DFT results

compound	symmetry	method	remark	result	experimental value
ordered AuIn0.5Ga0.5	P2_1/m	DFT (r2SCAN)	-	optical reflectivity R at 450 nm 79 %; optical reflectivity R at 550 nm 80 %; optical reflectivity R at 633 nm 80 %; optical reflectivity R at 650 nm 79 %	-
C10H10N4NiS4	C2/c	DFT (r2SCAN)	-	r²SCAN energy gap without spin-orbit interaction 1.14 eV	-
Al2Ir3Mn	P4/mmm	DFT (r2SCAN)	-	Mn 3d electron count per atom (filled states) 5.5; E_F-referenced center of mass of the occupied Mn 3d partial DOS -2.82 eV; Ir 5d electron count per atom (filled states) 8.2; E_F-referenced center of mass of the occupied Ir 5d partial DOS -3.41 eV; Al 3p electron count per atom (filled states) 2.2; E_F-referenced center of mass of the occupied Al 3p partial DOS -4.99 eV	-
La2Pd4Ge3Si	P-4m2	DFT (r2SCAN)	-	density of states at the Fermi energy 0.52 per eV per atom	-
Ir4Sn3Sr2Zn	P-4m2	DFT (r2SCAN)	-	plasma frequency ω_p 3.51 eV; Fermi velocity v_F (rms) 5.23 ×10⁵ m/s; product of electrical resistivity ρ and carrier mean free path λ 21.2 ×10⁻¹⁶ Ω m²; lowest plasma frequency ω_p 2.95 eV; maximum Drude plasma frequency 3.76 eV; resistivity–mean free path product along the best axis 18.4 ×10⁻¹⁶ Ω m²	-
B2Cu2GaRh5	P4/mbm	DFT (r2SCAN)	-	CIELAB lightness L* 77; CIELAB a* 0.00; b* 1; chroma in the CIE L*a*b* colour space 1	-
AlBa2S6Ta	R-3m	DFT (r2SCAN)	-	electron effective mass m* 0.48 m_0	-
Ga3GeRu4	Pmmm	DFT (r2SCAN)	-	optical reflectivity R at 450 nm 48 %; optical reflectivity R at 550 nm 38 %; optical reflectivity R at 633 nm 28 %; optical reflectivity R at 650 nm 26 %	-
Ta2Te2Se	C2/m	r2SCAN+rVV10	-	bandgap calculated with spin–orbit coupling (SOC) 0.00 eV	-
CeRb3S6U2	C2/m	r2SCAN+rVV10	-	Ce atomic magnetic moment μ(Ce) 1.08 μB; U atomic magnetic moment μ(U) 2.55 μB	-
AmB2O4Cl	P-1	r2SCAN shifted to the HSE06 gap	-	direct absorption onset at α = 1 μm⁻¹ 3.32 eV; calculated absorption onset energy minus bandgap 0.04 eV; direct absorption onset at α = 10 μm⁻¹ 7.67 eV; linear absorption coefficient (direct transitions, 589 nm) 0.00 per μm; ideal solar cell efficiency for a 0.5 μm thick absorber with direct absorption only 1.8 %	-
Ba2Cu2Se5Zr	C2/m	r2SCAN+rVV10	-	elastic constant C46 5.1 GPa	-
La2Mg4PtRh	Amm2	DFT (r2SCAN)	-	ρλ along the worst axis 35.2 ×10⁻¹⁶ Ω m²	-
Na2CrPa2Se6	P-1	r2SCAN+rVV10	-	calculated energy band gap 0.4 eV	-
La	Im-3m	DFT (r2SCAN)	elastically unstable	ρ 6.03 g/cm³	density 5.962 g/cm³ (γ, bcc, high-temperature phase, actual measurement temperature unclear)
Au7Ca2Zn2	C2/m	DFT (r2SCAN)	-	unscreened Drude ħω_p 5.02 eV; smallest principal Drude plasma energy ħω_p 3.42 eV; localised surface plasmon Q factor (−ε_1/ε_2) for 633 nm light 1.3; solar absorptivity of the opaque material 27 %; visible light transmission (VLT) through a 10 nm film 39 %; width of the hyperbolic region 0.00 eV	-
half-Heusler lanthanum platinum bismuthide	-	r2SCAN+rVV10	-	bulk modulus B_0 89 GPa	-
GeKPuS3	P2_1/m	r2SCAN+rVV10	-	minimum Ge–S interatomic distance 2.31 Å; minimum Pu–S interatomic distance 2.76 Å; minimum K–S interatomic distance 3.19 Å	-
Rb3Sb2TbTe6	C2/m	r2SCAN+rVV10	-	cell volume per atom 37 Å^3/atom	-
AgBa2I2S2	I4/mmm	r2SCAN+rVV10	-	width of the hyperbolic region 0.64 eV; mean imaginary dielectric constant ε₂ due to interband transitions at wavelengths of 800 to 2500 nm 1.1	-
La2ScSi2	Immm	DFT (r2SCAN)	-	density of states at the Fermi energy 0.51 per eV per atom	-
ordered In0.75Ga0.25	Cmcm	DFT (r2SCAN)	-	plasma frequency ω_p 8.52 eV; Fermi velocity v_F (rms) 12.5 ×10⁵ m/s; product of electrical resistivity ρ and carrier mean free path λ 8.99 ×10⁻¹⁶ Ω m²; lowest plasma frequency ω_p 8.35 eV; maximum Drude plasma frequency 8.60 eV; resistivity–mean free path product along the best axis 8.74 ×10⁻¹⁶ Ω m²	-
CH4N8O4	Pc	hybrid DFT (HSE06)	-	calculated energy band gap 4.1 eV	-
AgNaRb2Se2	Ibam	r2SCAN+rVV10	-	principal component of the electric field gradient at the rubidium site 2.15 ×10²¹ V/m²; EFG asymmetry (Rb) 0.59; Rb quadrupolar coupling constant C_Q (absolute value) 6.94 MHz; highest zero-field quadrupole resonance frequency of the Rb nuclei 3.66 MHz; principal component of the electric field gradient at the sodium site -0.36 ×10²¹ V/m²; EFG asymmetry (Na) 0.94	-